Computed values

tin(II) fluoride (Cc) was studied in r2SCAN+rVV10 shifted to the HSE06 gap, where its refractive index at long wavelengths equals 1.88, its electronic permittivity equals 3.52, its refractive index at 589 nm equals 1.94, its birefringence at long wavelengths equals 0.073, its birefringence at 589 nm equals 0.089 and its Abbe number equals 19.

Within r2SCAN+U, Mn2ZrF8 (I-4) is found to have a hole mass (in the ab plane) of 6.9 m_e.